With harmonic transition-state theory on r²SCAN+rVV10//rev-vdW-DF2, we obtain for H atom transfer from adsorbed SiH3N(CH3)2 to the Si-terminated NiSi2(111) surface, leaving SiH2N(CH3)2* (remark: the same calculation in rev-vdW-DF2 missed its lab check on barriers) a log10 k_fwd (s⁻¹) at 200 °C of 9.2, a log10 k_fwd (s⁻¹) at 300 °C of 9.7, a log10 k_fwd (s⁻¹) at 400 °C of 10.0, a common logarithm of the rate constant of the back reaction in s⁻¹ per site, at 300 °C and unit coverages of 4.9 and a reactive sticking coefficient at 300 °C (log10) of -0.2.
Calculations on the gas-phase dissociative electron attachment e⁻ + TiFCl3 → TiCl3 + F⁻ with ωB97M-V//ωB97X-D3(BJ) (remark: not checked against measurements) yield a thermochemical threshold at 0 K of 1.93 eV.
With r²SCAN-D4//PBE0-D3(BJ), we obtain for the gas-phase reaction Ta(NtBu)(NMe2)3 + NH3 → Ta(NtBu)(NH2)(NMe2)2 + HNMe2 (remark: not checked against measurements) a ΔH_298K for the reaction of 12.6 kJ/mol.
Calculations on Mg dopant on the Hf site at the 180° (010) domain wall in orthorhombic Pca2_1 Hf0.5Zr0.5O2 (with the tetragonal pattern reversed and the polar layers in register, which is locally Pbca, cations ordered in planes that alternate along c, charge -2, defect at (0, 0, 0) of the non-polar parent's cell, one defect per 53 Å² of wall) with r²SCAN+rVV10 yield a shortest magnesium bond at the most stable domain-wall position of 2.05 Å, a q_Bader(Mg) at the most stable domain-wall site of 1.78 e, a distance from Mg to its nearest bonded neighbor in the preferred domain of 2.05 Å and a Bader partial charge of the magnesium atom in its preferred domain of 1.78 e.